OH-terminated α-cristobalite SiO2(101) with 4.9 single Si-OH groups per nm², band of the O-H stretch of weakly hydrogen-bonded OH bonded to Si (the lower in wavenumber of 2 such; one mode per cell) at the reacting site after the step Hf-O-H* + HfCl4 → Hf-O-HfCl3* + HCl (earlier: HfCl4 binds at O-H and loses Cl as HCl, then H2O replaces the grafted group's Cl with OH, releasing HCl (three times)), A_cell = 1.6 nm²
functional: r2SCAN+rVV10
remark: the product may have lower forms
average bond length for the stretching mode: 0.970 Å
interatomic force constant along the bond axis, from the Cartesian Hessian: 45.3 eV/Å²
H···Cl hydrogen bond distance: 2.39 Å

otherwise H-covered Si(111), band of the Si-H stretch of SiH bonded to three Si (one mode per cell) at the reacting site after the step GeH4(g) → GeH3* + H* (at two neighbouring top atoms (bare Si and bare Si)), 1.2 nm² cell
functional: PBEsol
remark: the product may have lower forms
average bond length for the stretching mode: 1.509 Å

(10-10) surface of AlN with one NH2 group bonded to each outermost aluminum and one hydrogen atom to each outermost nitrogen, band of the antisymmetric N-H stretch of weakly hydrogen-bonded NH2 bonded to Al (6 modes per cell) at the reacting site before the step N-H* + MoO2Cl2 → N-MoO2Cl* + HCl, A_cell = 0.9 nm²
functional: r2SCAN+rVV10
average bond length for the stretching mode: 1.013 Å
interatomic force constant along the bond axis, from the Cartesian Hessian: 41.3 eV/Å²

β-Si3N4(0001) with NH2 and NH coverages of 6.0 and 6.0 nm⁻², band of the N-H stretch of NH bonded to two Si (one mode per cell) at the reacting site after the step N-H* + MoCl5 → N-MoCl4* + HCl, A_cell = 1.5 nm²
functional: PBEsol
remark: the product may have lower forms
average bond length for the stretching mode: 1.028 Å